DFT results

Crystal  Symmetry  Case  Functional  Remark  Result
hydroxylated monoclinic HfO2(-111), with 2.3 terminal OH and 2.3 bridging OH per nm²  -  reaction O-H* + AlCl3 → O-AlCl2* + HCl (first ligand exchange), 1.31 nm² cell  r2SCAN+rVV10  other bonds change too; the saddle covers only part of the step; the saddle may be that of another motion; charges from the smooth valence density  transition-state Bader charge of the reacting hydrogen atom 0.66 e; transition-state Bader charge of the reacting aluminum atom 2.41 e; transition-state Bader charge of the reacting chlorine atom -0.79 e
AlAs  #216  Li interstitial at the (111) intrinsic stacking fault, q = +1  PBEsol on r2SCAN geometries  not checked against measurements  minimum segregation energy over sites in the planar fault, for the side of the polar fault on which the defect has the lower energy, negative if bound to the fault 0.032 eV; dopant segregation energy at the most favorable site near the fault, taken from the side of the polar fault with the lower dopant energy, negative values meaning segregation is favored -0.003 eV
wurtzite AlN doped with 8.33% Sb on the cation sites  -  fully relaxed, single Al44Sb4N48 SQS, single domain  HSE06  the same calculation in r2SCAN+rVV10 missed its lab check  d33 3.4 pm/V; d31 -1.8 pm/V; d15 -0.9 pm/V; effective piezoelectric coefficient d33,f of a clamped film along c 2.40 pm/V
H-terminated Si(111) (one H per top Si atom) with 2.6 HF per nm² adsorbed  -  reaction HF(g) → HF(surface, split or whole), 1.15 nm² surface cell  rev-vdW-DF2//r2SCAN+rVV10  r2SCAN+rVV10 missed its lab check on metals; a rebuilt layer, which a real surface needn't reach  integral reaction energy at this coverage, averaged from zero coverage -1.03 eV; ΔEr averaged over the coverage interval starting at 1.7 nm⁻² and ending at this coverage -1.46 eV